Calculations on the reaction SnCl4 → SnCl3* + Cl* on dehydrated a-SiO2 (1.4 free OH nm⁻², strained and exposed Si) (in-plane cell area 1.45 nm², pressure of the gas 10 Pa) with transition-state theory on rev-vdW-DF2//r2SCAN+rVV10 (remark: this method missed its lab check on sticking probabilities; an unconfirmed saddle; one patch of a glass that a learned potential made; the slab has a lower form; with estimated vibrations) yield a log10 of the rate constant of the reaction from the adsorbed state in s⁻¹ (250 °C) of 7.5.